First-principles data

Calculations on β-Y2NCl3 with DFT-HSE06 yield a calculated energy band gap of 3.1 eV. With DFT-r2SCAN, we obtain for Hg_Ga (site 2 of 2) in InGa2Al3Sb6 (Cm) (site fraction 1/6) (remark: doubtful) a substitution energy E_sub of 1.0 eV. With DFT-r2SCAN, we obtain for AgCu4Zn8 (C2/m) a unit-cell edge length a of 9.823 Å, a cell length b of 8.491 Å and a lattice parameter c of 4.942 Å. With SevenNet-l3i5 (machine-learned potential), we obtain for Ni6GeTe2 (I4mm) a lowest ω_opt(Γ) (< 0 if imaginary) of 47.05 cm⁻¹. Calculations on the (11-20) surface plane of SrAg2Zn (R3m) (t_film = 6.8 Å) with MS-B86bl (remark: doubtful: the cells may differ in a second way, such as a distortion that only some of them made, so their differences needn't come from the stated change) yield a density of states N(E) averaged over approximately E_F ± 0.2 eV of 0.498 states/eV per atom. With HISS, we obtain for a film with its surfaces parallel to the (001) planes of Hf2IrPd (thickness: approx. 9 Å, indexing: ordered cell, substitution: Ni for outermost Ir) a density of states N(E) averaged over approximately E_F ± 0.2 eV of 0.605 states/eV per atom. Calculations on a two-dimensional (2D) nanosheet of AlCl3 (R-3) (layer count 1) with r2SCAN+D3(BJ) yield an IP of 8.3 eV. Calculations on a two-dimensional (2D) nanosheet of AgPbI3 (Cmc2_1) (layer count 1) with HSE06+D3(BJ) yield a calculated energy band gap of 3.3 eV. Calculations on Cd_Al in AgCu2AlS4 (I-42m) (site fraction 1/4) with PET-OMat-S (machine-learned potential) yield a substitution energy E_sub of 2.2 eV. With PBEsol+D3(BJ), we obtain for Tl_K in RbKAlF5 (Pmmm) (site fraction 1/4) (remark: doubtful: it includes the strain energy of another functional's geometry) a substitution energy E_sub of 2.8 eV. With r2SCAN-L, we obtain for NaPSe3 (P-1) a hole effective mass m_h* harmonically averaged over directions of 0.677 m0. Calculations on Au_Mo in Cr3Si-type Mo3Si (site fraction 1/24) with DFT-PBEsol yield a density of states N(E) averaged over approximately E_F ± 0.4 eV of 0.532 states/eV per atom.